Computed values

YMn2GeSi (I4mm); PBEsol; theoretical energy band gap: 0.00 eV